## W diffusion along the coincidence interface of Rh(111) with Si-terminated 3C-SiC(111), matched at 4:3 surface cells, rotated by 30°, SiC strained by 0.7% and 0.7%
PBEsol results
remark: the same calculation in r2SCAN missed its lab check; an idealized interface
vacancy-mediated migration barrier of substitutional W on Rh sites along [-101], as an W–vacancy pair: 2.55 eV
vacancy-mediated migration barrier of substitutional W on Rh sites along [1-21], as an W–vacancy pair: 2.55 eV